Simulation summary

PBEsol run on lithium hydride [P63/mmc, No. 194] finished: mass density = 0.705 g/cm3 [measured: LiH (Fm-3m): density 0.775 g/cm³ (single crystal, 298 K, 7Li isotope)]
PBEsol run on Cd3PdGa3Sn2 [P-62m, No. 189] finished: mass density = 7.899 g/cm3, average distance from each atom to its closest neighbor = 2.739 Å, a-axis length = 7.553 Å, c-axis length = 3.788 Å, average distance from the Cd site to its first coordination shell = 2.771 Å
r2SCAN run on MnTiH6 [R-3m, No. 166] finished: mass density = 3.620 g/cm3, average distance from each atom to its closest neighbor = 1.705 Å, a-axis length = 3.710 Å, c-axis length = 12.56 Å, mean distance d_avg of the 2 nearest atoms from the H site = 1.697 Å
r2SCAN run on PtSTe [F-43m, No. 216] finished: mass density = 7.797 g/cm3, average distance from each atom to its closest neighbor = 2.503 Å, a-axis length = 10.65 Å, mean distance d_avg of the 3 nearest atoms from the Pt site = 2.420 Å
PBEsol run on FeCoNi [Amm2, No. 38] finished: mass density = 9.020 g/cm3, average distance from each atom to its closest neighbor = 2.448 Å, a-axis length = 3.490 Å, lattice constant b = 3.486 Å, c-axis length = 10.50 Å, mean distance d_avg of the 12 nearest atoms from the Co site = 2.467 Å
r2SCAN+D3(BJ) run on C12H24As2Te2 [P-1, No. 2] finished: mass density = 2.261 g/cm3, average distance from each atom to its closest neighbor = 1.199 Å, a-axis length = 4.658 Å, lattice constant b = 6.871 Å, c-axis length = 13.59 Å, average distance from the As site to its first coordination shell = 1.529 Å
HSE06 run on YIn3AlN5 [Imm2, No. 44] finished: mass density = 5.950 g/cm3, average distance from each atom to its closest neighbor = 2.103 Å, a-axis length = 3.487 Å, lattice constant b = 3.487 Å, c-axis length = 24.35 Å, mean distance d_avg of the 4 nearest atoms from the Y site = 2.225 Å
r2SCAN run on PdSn5Sb4 [I4/mmm] finished: mass density = 7.251 g/cm3, average distance from each atom to its closest neighbor = 2.914 Å, a-axis length = 4.244 Å, c-axis length = 30.19 Å, mean distance d_avg of the 6 nearest atoms from the Pd site = 2.898 Å
r2SCAN run on Hf3Ir2PdZnIn2 [Amm2, No. 38] finished: mass density = 13.59 g/cm3, average distance from each atom to its closest neighbor = 2.690 Å, a-axis length = 3.240 Å, lattice constant b = 13.11 Å, c-axis length = 7.604 Å, mean distance d_avg of the 13 nearest atoms from the Hf site = 3.024 Å
r2SCAN run on La2GaTe [P4/mmm, No. 123] finished: mass density = 5.991 g/cm3, average distance from each atom to its closest neighbor = 3.201 Å, a-axis length = 4.535 Å, c-axis length = 6.403 Å, smallest separation between any gallium atom and another atom = 3.201 Å
r2SCAN run on ordered InP0.2As0.6Sb0.2 [Imm2, No. 44] finished: mass density = 5.414 g/cm3, average distance from each atom to its closest neighbor = 2.649 Å, a-axis length = 4.359 Å, lattice constant b = 4.359 Å, c-axis length = 30.72 Å, mean distance d_avg of the 4 nearest atoms from the In site = 2.668 Å
r2SCAN run on Pt3Co4Ge4 [P3m1, No. 156] finished: mass density = 11.89 g/cm3, average distance from each atom to its closest neighbor = 2.412 Å, a-axis length = 3.991 Å, c-axis length = 11.26 Å, average distance from the Co site to its first coordination shell = 2.600 Å
r2SCAN run on La3Mn2N3P2 [I4/mmm, No. 139] finished: mass density = 6.660 g/cm3, average distance from each atom to its closest neighbor = 2.192 Å, a-axis length = 3.782 Å, c-axis length = 21.99 Å, mean distance d_avg of the 4 nearest atoms from the Mn site = 2.295 Å
r2SCAN+rVV10 run on Nb3PtS6Se2 [P3m1] finished: mass density = 5.582 g/cm3, average distance from each atom to its closest neighbor = 2.478 Å, a-axis length = 3.449 Å, c-axis length = 23.80 Å, mean distance d_avg of the 6 nearest atoms from the Nb site = 2.508 Å
r2SCAN run on Ta3Ru3Cu4 [P3m1, No. 156] finished: mass density = 12.65 g/cm3, average distance from each atom to its closest neighbor = 2.674 Å, a-axis length = 2.736 Å, c-axis length = 22.28 Å, mean distance d_avg of the 12 nearest atoms from the Ru site = 2.702 Å
HSE06 run on TlInAl2Po4 [P4/mcc, No. 124] finished: mass density = 7.540 g/cm3, average distance from each atom to its closest neighbor = 2.924 Å, a-axis length = 8.757 Å, c-axis length = 6.945 Å
r2SCAN run on Sc2GeSe [P3m1, No. 156] finished: mass density = 4.740 g/cm3, average distance from each atom to its closest neighbor = 2.729 Å, a-axis length = 3.835 Å, c-axis length = 13.29 Å, mean distance d_avg of the 6 nearest atoms from the Se site = 2.787 Å
r2SCAN run on YNiIn [C2/m, No. 12] finished: mass density = 7.015 g/cm3, average distance from each atom to its closest neighbor = 2.628 Å, a-axis length = 11.71 Å, lattice constant b = 4.296 Å, c-axis length = 5.026 Å, interaxial angle β in the conventional cell = 100.7 °
r2SCAN run on Ag5NiSn2 [R3m, No. 160] finished: mass density = 9.754 g/cm3, average distance from each atom to its closest neighbor = 2.761 Å, a-axis length = 4.650 Å, c-axis length = 22.79 Å, average distance from the Ag site to its first coordination shell = 2.980 Å
r2SCAN run on Sr2HfZrP4 [Imma] finished: mass density = 5.208 g/cm3, average distance from each atom to its closest neighbor = 2.738 Å, a-axis length = 7.886 Å, lattice constant b = 11.35 Å, c-axis length = 8.106 Å
HSE06+D3 run on PS2 [C2/m, No. 12] finished: mass density = 2.744 g/cm3, average distance from each atom to its closest neighbor = 2.064 Å, a-axis length = 12.91 Å, lattice constant b = 3.498 Å, c-axis length = 5.404 Å, interaxial angle β in the conventional cell = 109.5 °
r2SCAN run on ordered In0.75Al0.25As [Pm, No. 6], P1 order with 42% unlike pairs finished: mass density = 5.169 g/cm3, average distance from each atom to its closest neighbor = 2.550 Å, a-axis length = 6.957 Å, lattice constant b = 4.228 Å, c-axis length = 7.331 Å, interaxial angle β in the conventional cell = 90.04 °
r2SCAN run on LuYMg6 [P4/mmm, No. 123] finished: mass density = 3.439 g/cm3, average distance from each atom to its closest neighbor = 3.254 Å, a-axis length = 4.625 Å, c-axis length = 9.248 Å, mean distance d_avg of the 12 nearest atoms from the Mg site = 3.270 Å
r2SCAN+rVV10 run on SnPt4SSe9 [P3m1, No. 156] finished: mass density = 8.260 g/cm3, average distance from each atom to its closest neighbor = 2.539 Å, a-axis length = 3.735 Å, c-axis length = 27.32 Å, mean distance d_avg of the 6 nearest atoms from the Sn site = 2.645 Å